Calculated properties

Q: What does PBE give for Ga4P3Sb (space group Amm2)?
A: The mean atomic volume is 23.0 Å3/atom.

Q: What does PBE give for Al2 Ga1 In1 Sb4 (space group Pmm2, orthorhombic) (at a pressure of 1 GPa)?
A: The mean atomic volume is 31.2 Å3/atom.

Q: What does r²SCAN give for Nb3WO8 (space group Cmmm) (at 12 GPa)?
A: The mean atomic volume is 11.2 Å3/atom.

Q: What does LDA give for ordered SnS1.25Se0.75 (space group R3m, rhombohedral) (uniaxially strained by -2.25% along [1-100])?
A: The mean atomic volume is 23.3 Å3/atom.